Simulation summary

1. diamond cubic Si in Fd-3m, W on Si's site, charge 0, spin 1, about Td symmetry, nucleus: Si with 4 Si at 2.36 Å, 4.53 Å from the atom with the most spin, mean of 12 alike: r2SCAN on HSE06 geometries (remark: the isotropic part lacks core polarization) isotropic hyperfine interaction with the ²⁹Si nucleus 1.20 MHz, axial component b of the ²⁹Si hyperfine tensor (A∥ = a + 2b) -0.17 MHz
2. 4H-silicon carbide in P6₃mc, magnesium–vacancy complex (Mg(Si)–V(Si)), 4H polytype, charge +1, spin 3/2, on the quasi-cubic site of Si and the quasi-cubic site of Si, about C1 symmetry, nucleus: Si with 4 C at 1.83 to 1.90 Å, 1.83 Å from the atom with the most spin: r2SCAN on HSE06 geometries (remark: a state with opposed spins is lower; the ground state is unsure; the isotropic part lacks core polarization) isotropic hyperfine interaction with the ²⁹Si nucleus 11.2 MHz, axial component b of the ²⁹Si hyperfine tensor (A∥ = a + 2b) 0.20 MHz